Crystal	System	Theory	Remark	Formation energy with Fermi level in mid gap [eV]	Most stable charge with Fermi level in mid gap [e]	Formation energy with Fermi level at valence band top (charge +3) [eV]	Formation energy with Fermi level at valence band top (charge +1) [eV]
LiNbO3-type lithium tantalate	Zr_Li defect, chemical potentials referenced to the elemental phases	DFT-HSE06	a hybrid suits this metal reservoir poorly; not checked against measurements	-4.59	3	-12.82	-2.97